Calculated properties

Experiment gives Sb2O5 (cubic) a cohesive energy of 4.0952 eV per atom (0 K). According to r²SCAN, Sb2O5 (space group C2/c) has a crystal density of 5.32 g/cm³ and a cohesion energy of 3.98 eV/atom.

According to r²SCAN, tetragonal ordered Cs$_{0.5}$Li$_{0.5}$N$_{3}$ (space group P4/m) has a crystal density of 2.43 g/cm³, an energy relative to competing phases of 59 meV/atom and a cohesion energy of 4.02 eV/atom.

At the r²SCAN level, monoclinic Rb$_{2}$KTaSe$_{4}$ (space group C2/c) shows a crystal density of 3.84 g/cm³ and a cohesion energy of 3.87 eV/atom.

In experiments on Ho2S3 (monoclinic, P21/m), the density is 6.07 g/cm³. According to r2SCAN+rVV10, rhombohedral holmium(III) sulfide (space group R$\bar{3}$) has a crystal density of 5.53 g/cm³.

At the r2SCAN+rVV10 level, TlMoCl4 (space group C2/m) shows a crystal density of 4.97 g/cm³, an energy relative to competing phases of 23 meV/atom and a cohesion energy of 3.53 eV/atom.

According to r2SCAN+U, Ca2FeTaO6 (space group R3) has a crystal density of 5.77 g/cm³.

According to GGA-PBE, CsBaBi (space group Pnma) has a crystal density of 5.13 g/cm³, an energy relative to competing phases of -39 meV/atom and a cohesion energy of 2.44 eV/atom.

At the r2SCAN+U+rVV10 level, orthorhombic Rb$_{2}$CuMnCl$_{6}$ (space group Cmcm) shows a crystal density of 3.51 g/cm³, an energy relative to competing phases of 7 meV/atom and a DOS(E$_{F}$) of 0.10 per eV per atom.

According to r2SCAN+U, monoclinic molybdenum pentoxide (space group C2/c) has a crystal density of 5.55 g/cm³.

According to GGA-PBEsol, natisite-type lithium titanium silicate has a crystal density of 3.11 g/cm³.

According to r²SCAN, orthorhombic ZrOsP (space group Pnma) has a crystal density of 11.25 g/cm³, an energy relative to competing phases of 11 meV/atom, a cohesion energy of 6.76 eV/atom and a DOS(E$_{F}$) of 0.53 per eV per atom.

According to r²SCAN, orthorhombic Ca$_{2}$FeGaO$_{5}$ (space group Ima2) has a crystal density of 4.30 g/cm³, an energy relative to competing phases of -1 meV/atom and a cohesion energy of 5.41 eV/atom.

According to r2SCAN+U, Cs2CrTiCl6 (space group C2/m) has a crystal density of 3.32 g/cm³.

At the r²SCAN level, tetragonal Ta$_{5}$NiSi$_{2}$ (space group I4/mcm) shows a crystal density of 13.54 g/cm³, a cohesion energy of 7.22 eV/atom and a DOS(E$_{F}$) of 0.40 per eV per atom.

At the r²SCAN level, orthorhombic Ti$_{2}$Nb$_{3}$Al$_{15}$ (space group Immm) shows a crystal density of 4.11 g/cm³, an energy relative to competing phases of 5 meV/atom, a cohesion energy of 4.59 eV/atom and a DOS(E$_{F}$) of 0.31 per eV per atom.

Experiment gives LaTe (Fm-3m) a density of 6.68 g/cm³ (cubic, theoretical density). At the GGA-PBE level, rock-salt LaTe (space group Fm-3m) shows a crystal density of 6.48 g/cm³, a cohesion energy of 4.91 eV/atom and a DOS(E$_{F}$) of 0.77 per eV per atom.